gas-phase reaction Al(dmap)(CH3)2 → Al(CH3N(CH3)CHCH(CH3)O)(CH3) + CH4, dmap: 1-dimethylamino-2-propoxide / r2SCAN+rVV10//PBE0-D3(BJ) (remark: not checked against measurements) / reaction enthalpy at 298 K 160.3 kJ mol⁻¹
gas-phase reaction Nb(OiPr)5 → NbH(OiPr)4 + Me2CO / PBE0-D3(BJ) (remark: not checked against measurements) / reaction enthalpy at 298 K 172.6 kJ mol⁻¹ / ΔS(298 K, 1 bar) for the reaction 194 J/(mol K)
gas-phase reaction CH3CH(CH3)CH2CH(CH3)CH3 → CH3CH(CH2)CH3 + CH3CHCH3 / RPBE//PBE0-D3(BJ) / reaction enthalpy at 298 K 292.3 kJ mol⁻¹
gas-phase reaction CF2CCHCCF → CF2CCCCF + H / rev-vdW-DF2//PBE0-D3(BJ) / reaction enthalpy at 298 K 324.0 kJ mol⁻¹
gas-phase reaction HfF3 → HfF2 + F / r2SCAN-D4//PBE0-D3(BJ) (remark: not checked against measurements) / reaction enthalpy at 298 K 673.1 kJ mol⁻¹
the gas-phase reaction Co(MeCp)(cod) + H2 → CoH(cod) + MeCpH, cod: 1,5-cyclooctadiene / r2SCAN-D4//PBE0-D3(BJ) (remark: not checked against measurements; a ground state's spin is unsure) / reaction enthalpy at 298 K 249.0 kJ mol⁻¹
gas-phase reaction GeCl3(NEtMe) → GeCl3(NHMe) + C2H4 / r2SCAN-D4//PBE0-D3(BJ) (remark: not checked against measurements) / reaction enthalpy at 298 K 83.9 kJ mol⁻¹
exchange reaction GeCl4(g) + Zn(C2H5)2(g) → GeCl3CH2CH3(g) + Zn(C2H5)Cl(g) / PW6B95-D3(BJ)//ωB97X-D3(BJ) (remark: not checked against measurements) / enthalpy of reaction at 298 K -124.9 kJ mol⁻¹
the gas-phase reaction SiBrCl3 → SiBrCl2 + Cl / CCSD(T)//PBE0-D3(BJ) (remark: not checked against measurements) / reaction enthalpy at 298 K 446.6 kJ mol⁻¹
gas-phase reaction Mo(N(CH3)2)4 → Mo(N(CH3)2)3(CH3N) + CH3 / RPBE//PBE0-D3(BJ) (remark: not checked against measurements) / reaction enthalpy at 298 K 119.5 kJ mol⁻¹
the gas-phase reaction CH3CH(CH3)OH → CH3C(CH3)OH + H / PBE0-D3(BJ) (remark: not checked against measurements) / reaction enthalpy at 298 K 369.7 kJ mol⁻¹ / reaction entropy change, ΔSr, at 298 K and 1 bar 124 J/(mol K)
gas-phase reaction Te(OEt)2 + H2O → Te(OH)(OEt) + EtOH / ωB97M-V//PBE0-D3(BJ) (remark: not checked against measurements) / reaction enthalpy at 298 K 11.2 kJ mol⁻¹ / G(products) − G(reactants) at 298 K and 1 bar 2 kJ mol⁻¹ / G(products) − G(reactants) at 500 K and 1 bar -6 kJ mol⁻¹ / G(products) − G(reactants) at 700 K and 1 bar -14 kJ mol⁻¹
gas-phase reaction CH3NCHC(CH2)OH → CH3NCHCCH + H2O / optB88-vdW//PBE0-D3(BJ) (remark: not checked against measurements) / reaction enthalpy at 298 K 163.6 kJ mol⁻¹
gas-phase reaction AlMe2(NHEt) → AlMe2(NH2) + C2H4 / r2SCAN-D4//PBE0-D3(BJ) (remark: not checked against measurements) / reaction enthalpy at 298 K 67.1 kJ mol⁻¹
reaction of Al(CH3)2Cl with H2O2 to form Al(CH3)2(OOH) and HCl in the gas phase / PBE0-D3(BJ)//ωB97X-D3(BJ) / enthalpy of reaction at 298 K 24.3 kJ mol⁻¹
gas-phase reaction Ir(C5Me5)(cod) + H2 → IrH(cod) + C5Me5H, cod: 1,5-cyclooctadiene / ωB97M-V//PBE0-D3(BJ) (remark: not checked against measurements) / reaction enthalpy at 298 K 259.8 kJ mol⁻¹ / G(products) − G(reactants) at 298 K and 1 bar 235 kJ mol⁻¹ / G(products) − G(reactants) at 500 K and 1 bar 217 kJ mol⁻¹ / G(products) − G(reactants) at 700 K and 1 bar 201 kJ mol⁻¹